| formula | symmetry | theory | R at λ = 450 nm [%] | R at λ = 550 nm [%] | R at λ = 633 nm [%] | R at λ = 650 nm [%] |
|---|---|---|---|---|---|---|
| monoclinic Ca8MgCu2 | C2/m | r2SCAN meta-GGA | 62 | 71 | 74 | 74 |
| MgAl | P4/mmm | r2SCAN meta-GGA | 86 | 85 | 82 | 80 |
| orthorhombic TiWTc | Cmcm | r2SCAN meta-GGA | 57 | 57 | 58 | 57 |
| Pd6PtGa | P4/mmm | r2SCAN meta-GGA | 60 | 65 | 70 | 71 |